Relaxed structures from a DFT study of interstitial H near the interface of ZrO2/SiO2 on Si(001)

They can include metastable forms and reference structures, such as a clean host or a free molecule. Learned potentials proposed many of the starting structures, and made any amorphous part.

A periodic cell (H5O130Si122Zr33, charge +1), relaxed in r2SCAN:
290
Lattice="10.8885 0 0 0 10.8885 0 1.0815 -0.3679 38.1182" pbc="T T T"
O 2.851 2.73 0.134
O 8.316 8.11 0.204
Si 4.031 3.854 0.3
Si 9.454 9.27 0.301
Si 1.592 1.732 0.428
Si 1.998 7.046 0.411
Si 4.095 9.382 0.433
Si 7.2 6.97 0.522
Si 7.509 1.8 0.593
Si 9.179 3.579 0.622
Si 2.824 0.051 1.628
Si 0.238 8.149 1.572
Si 8.477 0.023 1.744
Si 5.67 2.782 1.671
Si 3.03 5.46 1.744
Si 8.309 5.385 1.819
Si 5.628 8.196 1.761
Si 0.102 2.765 1.866
Si 4.266 1.38 2.995
Si 9.78 6.796 3.025
Si 1.528 9.536 3.022
Si 1.557 4.158 3.091
Si 7.026 9.574 3.071
Si 9.783 1.3 3.215
Si 6.923 4.106 3.179
Si 4.341 6.806 3.151
Si 5.623 0.032 4.407
Si 2.925 2.741 4.399
Si 2.91 8.193 4.409
Si 8.398 8.17 4.394
Si 8.346 2.711 4.463
Si 0.212 5.492 4.465
Si 0.254 10.842 4.518
Si 5.643 5.47 4.558
Si 1.602 1.378 5.815
Si 6.976 1.369 5.806
Si 4.247 4.086 5.825
Si 9.729 4.097 5.801
Si 7.053 6.841 5.831
Si 1.564 6.851 5.808
Si 4.28 9.548 5.79
Si 9.729 9.504 5.82
Si 8.357 0.004 7.14
Si 2.946 0.024 7.188
Si 0.209 2.735 7.159
Si 5.632 2.737 7.164
Si 2.906 5.478 7.161
Si 8.389 5.457 7.191
Si 5.657 8.197 7.165
Si 11.089 8.166 7.189
Si 9.711 1.369 8.505
Si 1.556 4.123 8.521
Si 6.993 4.09 8.527
Si 4.288 6.817 8.521
Si 1.563 9.537 8.529
Si 7.022 9.555 8.533
Si 4.309 1.388 8.552
Si 9.739 6.816 8.566
Si 5.689 0.034 9.898
Si 11.05 -0.012 9.862
Si 8.342 2.716 9.883
Si 2.947 2.792 9.868
Si 5.642 5.454 9.892
Si 11.093 5.452 9.915
Si 2.944 8.188 9.887
Si 8.362 8.187 9.909
Si 1.553 1.391 11.111
Si 9.679 4.094 11.228
Si 4.345 9.548 11.228
Si 7.021 1.368 11.321
Si 4.31 4.114 11.305
Si 1.577 6.831 11.252
Si 6.983 6.826 11.255
Si 9.699 9.548 11.303
Si 2.96 0.097 12.438
Si 11.051 2.667 12.475
Si 2.956 5.523 12.639
Si 8.335 5.473 12.609
Si 11.102 8.185 12.617
Si 8.323 -0.026 12.736
Si 5.671 2.738 12.692
Si 5.672 8.195 12.661
Si 1.521 4.053 13.755
Si 1.66 9.621 13.787
Si 4.273 1.322 13.97
Si 9.774 1.341 13.977
Si 9.724 6.827 13.974
Si 7.009 4.132 14.062
Si 4.244 6.932 14.076
Si 6.99 9.494 14.192
Si 2.618 2.527 15.106
Si 10.929 5.197 15.116
Si 0.552 0.202 15.205
Si 8.719 2.989 15.239
Si 5.843 5.781 15.331
Si 3.27 8.781 15.258
Si 5.083 10.41 15.282
Si 8.224 7.858 15.496
O 1.564 1.404 15.669
O 9.837 4.101 15.743
O 7.048 6.773 15.823
H 0.828 5.825 16.202
O 3.058 3.343 16.45
O 8.156 2.233 16.584
O 11.189 10.263 16.61
H 5.357 -0.048 16.685
O 5.088 5.41 16.737
O 2.478 8.652 16.73
O 8.892 8.122 16.993
Si 1.276 9.372 17.568
Si 2.59 3.401 17.99
O 6.495 3.629 18.004
Si 7.865 2.77 18.075
O 1.072 4.008 18.128
O 10.016 5.948 18.051
Si 5.291 4.693 18.15
Si 9.771 7.542 18.23
O 11.21 8.274 18.283
O 2.675 1.922 18.618
O 9.241 3.501 18.576
O 3.822 4.227 18.691
Si 10.509 4.532 18.68
O 1.964 10.271 18.733
O 7.455 1.574 19.062
O 5.87 5.673 19.322
Si 2.068 0.77 19.551
O 8.984 7.789 19.672
O 0.576 1.291 19.953
O 6.654 10.151 20.055
Si 7.541 0.611 20.334
O 10.742 4.789 20.264
O 9.127 0.283 20.521
Si 6.387 5.291 20.794
O 2.953 0.581 20.898
Si 10.401 1.057 21.117
O 7.81 4.596 21.076
Si 9.189 8.047 21.259
Zr 5.961 8.861 21.352
O 5.31 4.254 21.542
O 6.375 6.718 21.567
O 10.362 9.004 21.636
O 7.087 1.255 21.744
O 3.208 5.808 21.671
Zr 9.718 4.499 21.849
O 10.022 2.439 21.949
O 4.121 8.26 21.967
O 9.319 6.64 22.122
O 7.848 8.625 22.111
O 2.85 3.159 22.152
Si 3.828 4.415 22.183
O 1.512 7.695 22.251
O 11.072 0.317 22.404
Si 2.989 7.21 22.449
O 5.327 10.343 22.654
Zr 3.188 1.034 22.804
H 6.068 4.439 22.992
O 11.276 4.815 23.22
Zr 0.669 9.255 23.207
Zr 7.617 6.732 23.419
O 2.575 9.979 23.376
Zr 6.591 0.863 23.639
O 4.914 1.993 23.694
O 1.644 1.827 23.821
O 3.852 4.639 23.843
O 6.447 4.921 23.764
Zr 10.458 1.553 24.041
O 8.812 4.946 24.038
O 8.434 2.022 24.116
O 3.328 7.21 24.119
O 5.876 7.598 24.135
Zr 1.863 3.84 24.233
Zr 4.42 9.219 24.23
Zr 10.438 6.04 24.828
O 11.473 7.851 24.788
O 10.645 10.623 24.839
O 8.765 7.533 24.856
O 6.258 10.128 24.971
Zr 4.998 5.923 25.094
O 3.752 0.312 25.193
Zr 7.582 3.595 25.2
O 10.999 3.105 25.339
O 1.398 5.48 25.559
O 6.609 1.658 25.674
Zr 4.55 2.183 25.877
O 2.741 3.052 25.978
O 5.617 4.004 25.968
Zr 2.135 7.326 26.135
O 3.728 8.748 26.145
O 6.787 6.166 26.296
O 3.783 6.025 26.622
O 8.608 9.776 26.638
O 9.782 5.993 26.697
Zr 6.795 -0.253 26.886
Zr 8.313 7.599 26.885
Zr 10.523 10.429 26.926
O 1.5 0.796 26.991
O 1.29 9.128 27.018
O 8.03 3.713 27.079
Zr 3.04 10.449 27.058
O 9.95 1.478 27.152
Zr 0.947 2.742 27.252
O 4.748 0.83 27.487
O 6.504 8.763 27.67
Zr 6.515 4.883 28.009
O 9.976 7.944 28.135
O 1.901 6.854 28.191
O 7.315 1.101 28.335
O 10.416 3.934 28.336
O 4.945 3.589 28.496
O 2.283 3.727 28.454
Zr 8.94 2.457 28.61
O 8.004 6.198 28.65
Zr 3.353 5.449 28.654
Zr 9.95 5.868 28.908
O 5.23 6.341 28.957
O 2.806 9.663 29.027
O 10.617 10.338 29.03
Zr 0.84 8.516 29.149
Zr 5.639 1.844 29.371
O 0.857 1.874 29.525
O 7.316 3.454 29.566
Zr 5.801 8.29 29.553
O 5.445 10.459 29.815
O 3.737 1.482 30.026
O 11.054 6.948 30.269
Zr 2.334 2.927 30.381
O 9.245 1.844 30.503
O 2.902 5.079 30.53
O 7.405 8.176 30.568
Zr 3.631 10.333 30.697
Zr 10.893 0.465 30.799
O 9.547 4.653 30.907
O 4.44 8.443 31.063
O 0.939 9.365 31.062
O 5.839 2.502 31.418
Zr 7.914 3.243 31.617
O 1.954 0.878 31.78
O 1.044 3.68 31.849
Si 10.569 4.504 32.145
Si 7.703 8.393 32.146
O 3.502 3.36 32.252
O 7.064 4.949 32.257
O 2.418 7.201 32.446
O 9.168 7.844 32.415
Zr 11.166 7.89 32.371
O 9.864 0.057 32.487
O 7.44 9.942 32.501
Si 4.832 2.585 32.705
Zr 2.52 5.167 32.68
O 7.79 1.687 32.83
O 11.22 5.82 32.803
O 3.186 9.831 32.871
O 6.499 7.582 32.965
Si 8.386 0.225 33.135
O 4.27 1.092 33.052
Si 2.747 0.476 33.172
O 4.729 5.924 33.178
Zr 4.071 7.953 33.196
O 9.744 3.599 33.251
Si 6.376 5.93 33.31
O 5.444 3.299 34.034
O 11.191 8.73 34.156
O 1.923 0.776 34.489
O 2.406 5.203 34.631
O 7.192 5.817 34.709
O 8.239 0.047 34.751
Si 9.976 3.432 34.92
O 3.391 7.604 35.028
O 11.503 2.874 35.242
O 8.778 2.497 35.428
O 9.244 7.464 35.436
O 3.48 2.537 35.496
O 9.638 4.907 35.473
Si 1.951 1.948 35.629
Si 5.108 2.791 35.572
Si 10.732 8.144 35.591
O 6.189 1.56 35.714
Si 8.485 6.05 35.684
Si 2.412 6.446 35.672
Si 7.802 1.234 35.765
O 11.797 6.978 35.938
O 5.433 3.804 36.805
O 10.794 9.231 36.816
O 1.863 1.26 37.089
O 2.847 5.876 37.121
O 7.864 5.983 37.177
O 8.158 0.783 37.259
H 5.822 9.582 37.335
H 10.736 3.624 37.402
O 4.095 7.876 38.068

A periodic cell (H5O130Si122Zr33, charge +1), relaxed in r2SCAN:
290
Lattice="10.8885 0 0 0 10.8885 0 1.0815 -0.3679 38.1182" pbc="T T T"
O 2.86 2.728 0.136
O 8.324 8.106 0.202
Si 4.039 3.852 0.304
Si 9.463 9.266 0.299
Si 1.601 1.729 0.431
Si 2.004 7.04 0.412
Si 4.101 9.375 0.43
Si 7.209 6.965 0.522
Si 7.519 1.797 0.587
Si 9.189 3.577 0.619
Si 2.832 0.046 1.628
Si 0.245 8.146 1.572
Si 8.485 0.02 1.741
Si 5.68 2.777 1.668
Si 3.037 5.457 1.746
Si 8.318 5.381 1.819
Si 5.636 8.192 1.758
Si 0.11 2.763 1.866
Si 4.275 1.376 2.993
Si 9.788 6.793 3.025
Si 1.535 9.534 3.022
Si 1.564 4.155 3.093
Si 7.033 9.572 3.068
Si 9.79 1.298 3.214
Si 6.931 4.102 3.178
Si 4.349 6.804 3.151
Si 5.632 0.029 4.406
Si 2.933 2.738 4.397
Si 2.918 8.191 4.409
Si 8.406 8.168 4.393
Si 8.354 2.708 4.463
Si 0.22 5.49 4.465
Si 0.262 10.84 4.516
Si 5.652 5.468 4.556
Si 1.611 1.376 5.813
Si 6.984 1.367 5.805
Si 4.255 4.085 5.824
Si 9.736 4.095 5.801
Si 1.572 6.85 5.807
Si 7.061 6.84 5.83
Si 4.288 9.547 5.788
Si 9.737 9.503 5.818
Si 8.365 0.002 7.139
Si 2.955 0.023 7.186
Si 0.218 2.733 7.158
Si 5.64 2.736 7.163
Si 2.915 5.476 7.159
Si 8.397 5.456 7.19
Si 0.208 8.166 7.188
Si 5.665 8.196 7.163
Si 9.719 1.368 8.504
Si 1.565 4.123 8.519
Si 7.002 4.09 8.526
Si 4.296 6.816 8.519
Si 1.571 9.537 8.527
Si 7.03 9.554 8.531
Si 4.316 1.389 8.551
Si 9.746 6.816 8.565
Si 5.697 0.037 9.895
Si 11.059 -0.011 9.861
Si 8.352 2.716 9.882
Si 2.956 2.793 9.869
Si 5.65 5.454 9.89
Si 11.101 5.453 9.913
Si 2.952 8.188 9.885
Si 8.371 8.188 9.909
Si 1.56 1.393 11.111
Si 9.689 4.094 11.228
Si 1.585 6.831 11.25
Si 4.352 9.552 11.222
Si 7.029 1.37 11.318
Si 4.318 4.116 11.305
Si 6.99 6.826 11.252
Si 9.708 9.55 11.301
Si 2.968 0.098 12.437
Si 11.063 2.672 12.479
Si 2.964 5.525 12.639
Si 8.342 5.471 12.606
Si 11.112 8.186 12.614
Si 8.332 -0.022 12.732
Si 5.68 2.741 12.691
Si 5.68 8.201 12.653
Si 1.534 4.055 13.764
Si 1.666 9.624 13.786
Si 4.282 1.325 13.967
Si 9.779 1.346 13.977
Si 9.731 6.827 13.966
Si 7.017 4.134 14.064
Si 4.251 6.945 14.067
Si 6.999 9.498 14.183
Si 2.631 2.525 15.114
Si 10.935 5.201 15.115
Si 0.557 0.206 15.2
Si 8.725 2.991 15.248
Si 5.85 5.794 15.318
Si 3.279 8.793 15.259
Si 5.096 10.415 15.278
Si 8.233 7.864 15.484
O 1.572 1.403 15.668
O 9.845 4.105 15.746
O 7.058 6.779 15.817
H 0.834 5.839 16.195
O 3.079 3.316 16.47
O 8.169 2.235 16.596
O 11.191 10.271 16.605
H 5.371 -0.043 16.68
O 5.073 5.433 16.713
O 2.493 8.678 16.736
O 8.908 8.142 16.973
Si 1.284 9.393 17.568
Si 2.593 3.422 18.002
O 6.477 3.643 17.961
O 10.021 5.965 18.029
Si 7.851 2.796 18.075
O 1.068 4.021 18.104
Si 5.295 4.73 18.132
Si 9.781 7.559 18.213
O 11.223 8.287 18.277
O 9.223 3.533 18.581
O 2.664 1.968 18.691
O 3.818 4.279 18.683
Si 10.508 4.551 18.663
O 1.959 10.307 18.73
O 7.423 1.626 19.089
O 5.923 5.715 19.269
Si 2.034 0.792 19.578
O 8.992 7.808 19.649
O 11.416 1.286 19.962
O 6.576 10.215 20.085
O 10.76 4.81 20.242
Si 7.487 0.665 20.363
O 9.067 0.307 20.541
Si 6.368 5.326 20.773
O 2.885 0.585 20.946
Si 10.35 1.072 21.127
O 7.808 4.684 21.102
Si 9.202 8.076 21.232
O 5.266 4.244 21.347
Zr 5.953 8.923 21.402
O 6.306 6.766 21.533
O 10.387 9.026 21.594
O 3.197 5.838 21.71
O 7.038 1.3 21.776
Zr 9.721 4.527 21.826
O 9.989 2.464 21.953
Si 3.845 4.418 22.034
O 4.112 8.321 22.02
O 2.837 3.187 22.126
O 9.343 6.676 22.108
O 7.851 8.659 22.057
O 1.527 7.742 22.26
O 10.991 0.329 22.426
Si 2.994 7.246 22.475
O 5.203 10.487 22.679
Zr 3.199 1.045 22.835
O 11.305 4.853 23.183
Zr 11.536 9.282 23.207
Zr 7.592 6.697 23.34
O 2.547 10.018 23.462
Zr 6.5 0.963 23.678
O 1.611 1.833 23.788
O 4.859 2.183 23.752
O 4.003 4.531 23.775
H 4.507 3.621 23.881
O 6.474 5.101 23.894
Zr 10.405 1.569 24.046
O 8.862 4.89 23.969
O 8.376 2.025 24.131
O 3.338 7.157 24.126
O 5.89 7.702 24.104
Zr 1.832 3.83 24.197
Zr 4.43 9.272 24.253
Zr 10.408 6.037 24.81
O 11.442 7.851 24.765
O 10.636 10.643 24.848
O 8.702 7.455 24.862
O 6.313 10.168 24.927
Zr 7.525 3.676 25.109
Zr 5.079 6.037 25.111
O 3.835 0.359 25.274
O 11.011 3.122 25.314
O 1.381 5.475 25.532
O 6.538 1.709 25.719
O 2.755 3.075 25.933
O 5.6 4.093 25.965
Zr 2.112 7.31 26.098
O 3.723 8.718 26.127
Zr 4.59 2.27 26.231
O 6.686 6.289 26.453
O 3.737 6.006 26.618
O 8.628 9.736 26.641
O 9.789 6.009 26.7
Zr 8.31 7.582 26.898
Zr 10.523 10.444 26.919
Zr 6.803 10.623 26.865
O 1.54 0.813 27.014
O 8.018 3.744 27.018
O 1.274 9.126 27.006
O 9.979 1.501 27.127
Zr 3.05 10.418 27.051
Zr 0.973 2.753 27.231
O 4.821 0.633 27.594
O 6.484 8.793 27.717
Zr 6.494 4.829 27.99
O 5.052 3.223 28.226
O 1.823 6.851 28.17
O 9.95 7.929 28.192
O 7.389 1.038 28.332
O 10.445 3.94 28.319
O 2.367 3.702 28.431
Zr 8.933 2.485 28.562
Zr 3.258 5.513 28.63
O 8.003 6.135 28.665
Zr 9.952 5.869 28.924
O 5.185 6.239 28.986
O 2.828 9.608 29.021
O 10.618 10.352 29.028
Zr 11.705 8.529 29.154
Zr 5.708 1.667 29.439
O 0.889 1.884 29.526
O 7.3 3.429 29.557
Zr 5.786 8.225 29.565
O 5.479 10.426 29.945
O 3.753 1.442 30.034
O 11.076 6.949 30.288
Zr 2.37 2.913 30.384
O 9.26 1.865 30.462
O 2.896 5.056 30.521
O 7.39 8.126 30.576
Zr 3.604 10.298 30.709
Zr 10.898 0.488 30.789
O 9.562 4.652 30.903
O 4.417 8.391 31.057
O 0.955 9.376 31.061
O 5.844 2.499 31.426
Zr 7.925 3.247 31.599
O 1.97 0.872 31.788
O 1.056 3.666 31.846
Si 10.584 4.493 32.142
Si 7.712 8.378 32.146
O 3.514 3.352 32.26
O 7.076 4.95 32.251
O 9.181 7.837 32.406
Zr 11.181 7.884 32.367
O 9.876 0.072 32.477
O 2.423 7.192 32.459
O 7.462 9.934 32.48
Si 4.845 2.58 32.718
Zr 2.525 5.157 32.68
O 7.801 1.683 32.802
O 11.231 5.81 32.803
O 3.202 9.824 32.875
O 6.51 7.579 32.981
Si 8.396 0.224 33.121
O 4.283 1.091 33.08
Si 2.763 0.472 33.181
O 9.754 3.591 33.246
O 4.74 5.916 33.178
Zr 4.082 7.94 33.204
Si 6.387 5.922 33.313
O 5.456 3.302 34.042
O 11.196 8.726 34.153
O 1.934 0.765 34.498
O 2.415 5.192 34.631
O 8.237 0.048 34.736
O 7.203 5.803 34.711
Si 9.984 3.425 34.915
O 3.4 7.591 35.033
O 11.51 2.865 35.239
O 8.783 2.492 35.417
O 9.252 7.457 35.433
O 3.487 2.535 35.5
O 9.65 4.9 35.47
Si 1.959 1.942 35.633
Si 5.115 2.79 35.579
Si 10.739 8.138 35.588
O 6.196 1.558 35.718
Si 8.496 6.041 35.684
Si 2.417 6.434 35.674
Si 7.808 1.231 35.759
O 11.803 6.97 35.932
O 5.44 3.804 36.81
O 10.803 9.224 36.813
O 1.87 1.257 37.093
O 2.849 5.866 37.124
O 7.876 5.975 37.177
O 8.173 0.778 37.251
H 5.827 9.574 37.331
H 10.747 3.625 37.4
O 4.1 7.869 38.065

A periodic cell (H5O130Si122Zr33, charge +1), relaxed in r2SCAN:
290
Lattice="10.8885 0 0 0 10.8885 0 1.0815 -0.3679 38.1182" pbc="T T T"
O 2.868 2.736 0.143
O 8.333 8.116 0.207
Si 4.045 3.863 0.311
Si 9.469 9.279 0.304
Si 1.611 1.736 0.436
Si 2.011 7.051 0.425
Si 4.112 9.383 0.432
Si 7.215 6.977 0.525
Si 7.525 1.805 0.596
Si 9.197 3.584 0.623
Si 2.844 0.055 1.628
Si 0.253 8.16 1.577
Si 8.494 0.03 1.747
Si 5.688 2.79 1.673
Si 8.327 5.391 1.817
Si 3.046 5.467 1.753
Si 5.646 8.203 1.763
Si 0.119 2.772 1.868
Si 4.285 1.385 2.994
Si 9.797 6.802 3.024
Si 1.548 9.544 3.023
Si 1.574 4.163 3.094
Si 7.044 9.581 3.071
Si 9.802 1.306 3.216
Si 6.943 4.112 3.178
Si 4.361 6.813 3.154
Si 5.643 0.038 4.405
Si 2.944 2.745 4.396
Si 2.929 8.201 4.408
Si 8.417 8.176 4.392
Si 0.275 -0.039 4.516
Si 8.366 2.718 4.46
Si 0.23 5.5 4.463
Si 5.665 5.476 4.557
Si 1.624 1.384 5.812
Si 6.997 1.376 5.801
Si 4.268 4.091 5.82
Si 9.748 4.103 5.797
Si 7.074 6.847 5.828
Si 1.585 6.858 5.803
Si 9.751 9.511 5.814
Si 4.3 9.555 5.786
Si 8.379 0.011 7.131
Si 2.968 0.03 7.183
Si 0.231 2.742 7.152
Si 5.653 2.742 7.158
Si 2.929 5.485 7.152
Si 8.411 5.463 7.186
Si 0.222 8.173 7.183
Si 5.678 8.204 7.158
Si 4.332 1.391 8.546
Si 9.733 1.376 8.495
Si 1.58 4.131 8.508
Si 7.013 4.097 8.518
Si 4.31 6.823 8.513
Si 1.587 9.541 8.522
Si 7.046 9.562 8.521
Si 9.762 6.824 8.559
Si 11.074 -0.005 9.849
Si 5.712 0.035 9.89
Si 8.363 2.723 9.87
Si 2.973 2.803 9.854
Si 5.665 5.463 9.883
Si 11.121 5.461 9.902
Si 2.968 8.194 9.881
Si 8.384 8.196 9.897
Si 1.581 1.399 11.089
Si 9.702 4.106 11.206
Si 1.604 6.835 11.244
Si 7.004 6.838 11.243
Si 4.375 9.545 11.224
Si 7.043 1.373 11.305
Si 4.332 4.124 11.293
Si 9.723 9.555 11.287
Si 2.992 0.108 12.415
Si 11.076 2.678 12.442
Si 2.985 5.531 12.636
Si 8.367 5.491 12.585
Si 11.128 8.194 12.6
Si 8.345 -0.021 12.716
Si 5.694 2.746 12.672
Si 5.696 8.188 12.67
Si 1.539 4.057 13.729
Si 1.694 9.63 13.755
Si 9.799 1.354 13.937
Si 4.298 1.334 13.952
Si 7.039 4.146 14.023
Si 9.751 6.841 13.961
Si 4.271 6.92 14.102
Si 7.021 9.503 14.182
Si 2.632 2.531 15.079
Si 10.954 5.205 15.095
Si 0.571 0.211 15.155
Si 8.743 3.005 15.191
Si 3.303 8.802 15.237
Si 5.888 5.757 15.345
Si 5.115 10.426 15.263
Si 8.251 7.868 15.489
O 1.584 1.402 15.649
O 9.859 4.11 15.713
O 7.074 6.784 15.804
H 0.851 5.831 16.183
O 3.07 3.372 16.41
O 8.15 2.246 16.516
O 11.166 10.244 16.535
H 5.38 -0.035 16.669
O 2.514 8.711 16.713
O 5.23 5.321 16.776
O 8.903 8.115 16.997
Si 1.263 9.386 17.51
Si 2.595 3.421 17.949
Si 7.907 2.695 18.041
O 10.035 5.933 18.044
O 6.459 3.423 18.108
O 1.082 4.028 18.09
Si 5.345 4.594 18.196
Si 9.809 7.525 18.208
O 11.252 8.243 18.213
O 2.639 1.928 18.547
O 9.238 3.504 18.515
O 3.831 4.212 18.673
Si 10.515 4.511 18.661
O 1.849 10.319 18.695
O 7.715 1.406 18.971
O 5.953 5.538 19.377
Si 1.984 0.82 19.491
O 9.092 7.783 19.678
O 11.412 1.412 19.951
O 6.791 10.097 20.027
Si 7.669 0.551 20.317
O 10.734 4.7 20.254
O 9.221 0.229 20.714
O 2.851 0.6 20.834
Si 6.353 5.145 20.899
Si 10.488 1.073 21.215
O 7.811 4.527 21.205
Zr 6.055 8.733 21.236
Si 9.267 7.988 21.273
O 5.234 4.103 21.515
O 7.122 1.321 21.63
O 6.308 6.616 21.608
O 10.359 9.018 21.738
H 5.017 1.807 21.795
O 3.313 5.816 21.757
Zr 9.747 4.478 21.883
O 4.184 8.317 22.006
O 7.89 8.487 22.05
O 10.037 2.388 22.127
O 9.404 6.583 22.119
O 1.598 7.754 22.213
O 2.704 3.251 22.266
Si 3.85 4.384 22.291
O 11.385 0.371 22.397
Si 3.059 7.236 22.461
O 4.761 1.595 22.706
O 5.807 10.051 22.692
Zr 2.753 1.039 22.76
O 11.291 4.873 23.246
Zr 0.709 9.233 23.241
Zr 7.613 6.658 23.383
Zr 6.606 0.908 23.521
O 2.652 9.986 23.48
O 6.411 5.095 23.897
O 1.502 1.956 24.023
O 3.873 4.587 23.951
O 8.828 4.877 23.993
O 3.375 7.235 24.125
Zr 4.557 9.217 24.141
Zr 10.384 1.635 24.224
O 5.952 7.676 24.248
O 8.335 1.943 24.269
Zr 1.852 3.933 24.301
O 11.451 7.843 24.759
O 10.594 10.63 24.826
O 5.963 2.242 24.903
Zr 10.405 6.003 24.874
O 8.761 7.435 24.876
Zr 7.412 3.716 25.089
Zr 5.025 6.01 25.131
O 6.168 10.405 25.122
O 3.659 0.73 25.257
O 10.892 3.272 25.436
O 1.407 5.567 25.597
O 3.733 8.894 26.049
O 2.651 3.195 26.112
Zr 2.142 7.412 26.117
O 5.531 4.235 26.171
Zr 4.466 2.427 26.285
O 6.779 6.228 26.444
O 3.759 6.191 26.691
O 8.539 9.701 26.677
O 9.782 5.969 26.761
Zr 8.316 7.53 26.91
Zr 10.444 10.425 26.918
Zr 2.997 10.566 26.926
O 1.403 0.857 27.005
O 7.893 3.614 27.023
O 1.246 9.177 26.967
O 9.879 1.482 27.064
Zr 6.664 10.43 27.052
Zr 0.885 2.793 27.303
O 4.784 0.726 27.539
O 6.452 8.606 27.757
Zr 6.479 4.838 28.033
O 1.823 6.918 28.196
O 9.952 7.938 28.197
O 7.295 1.032 28.273
O 4.949 3.283 28.342
O 10.333 3.915 28.381
Zr 8.856 2.445 28.534
O 2.243 3.792 28.519
Zr 3.231 5.548 28.66
O 8.002 6.125 28.718
Zr 9.938 5.871 28.976
O 5.178 6.22 29.049
O 2.76 9.704 28.96
O 10.568 10.376 29.026
Zr 11.691 8.561 29.144
Zr 5.656 1.701 29.448
O 0.878 1.899 29.545
O 7.263 3.402 29.572
Zr 5.764 8.163 29.643
O 5.433 10.385 29.83
O 3.732 1.446 30.061
O 11.067 6.983 30.313
Zr 2.356 2.94 30.419
O 9.219 1.85 30.453
O 2.915 5.108 30.563
O 7.399 8.141 30.61
Zr 3.543 10.292 30.657
Zr 10.875 0.507 30.787
O 9.549 4.67 30.945
O 4.361 8.396 31.062
O 0.975 9.406 31.052
O 5.836 2.484 31.448
Zr 7.916 3.25 31.605
O 1.952 0.899 31.797
O 1.051 3.698 31.865
Si 10.576 4.519 32.178
Si 7.715 8.4 32.179
O 3.514 3.372 32.275
O 7.052 4.957 32.252
O 9.184 7.865 32.443
Zr 11.187 7.911 32.372
O 9.873 0.079 32.487
O 2.411 7.22 32.497
O 7.452 9.957 32.501
Si 4.837 2.589 32.738
Zr 2.528 5.184 32.7
O 7.81 1.705 32.828
O 11.226 5.838 32.829
O 3.187 9.842 32.869
O 6.503 7.596 32.996
Si 8.397 0.241 33.138
O 4.271 1.111 33.114
Si 2.753 0.489 33.18
O 4.73 5.944 33.196
Zr 4.066 7.973 33.238
O 9.758 3.603 33.275
Si 6.378 5.935 33.32
O 5.455 3.319 34.056
O 11.204 8.743 34.165
O 1.928 0.778 34.502
O 2.416 5.207 34.652
O 7.209 5.814 34.71
O 8.242 0.062 34.753
Si 9.987 3.437 34.941
O 3.395 7.612 35.062
O 11.513 2.877 35.261
O 8.786 2.505 35.446
O 9.252 7.473 35.44
O 3.487 2.548 35.514
O 9.652 4.914 35.492
Si 1.961 1.949 35.641
Si 5.115 2.802 35.59
Si 10.739 8.154 35.596
O 6.197 1.571 35.73
Si 8.497 6.057 35.69
Si 2.412 6.448 35.694
Si 7.808 1.243 35.776
O 11.799 6.985 35.952
O 5.444 3.819 36.818
O 10.803 9.243 36.819
O 1.878 1.258 37.1
O 2.846 5.876 37.142
O 7.87 5.996 37.181
O 8.168 0.781 37.266
H 5.837 9.577 37.331
H 10.757 3.631 37.406
O 4.11 7.876 38.073
